Formula, System, Functional, Remark, Result
the gas-phase reaction SiBr3CH3 → SiBr2CH2 + HBr, -, optB88-vdW//PBE0-D3(BJ), -, molar reaction enthalpy at 298 K 310.8 kJ/mol
clean MgO(100) surface with an adsorbed Ir_2 cluster, "best structure from the search, no reaction with the substrate", GGA-PBEsol, the same calculation in r2SCAN+rVV10 missed its lab check, "binding energy per atom relative to isolated adatoms (positive = bound) 1.41 eV; detachment energy of one atom to an isolated adatom 2.82 eV; E_f/atom, referenced to the bulk metal 4.55 eV; binding energy per atom relative to free atoms (positive = bound) 3.83 eV"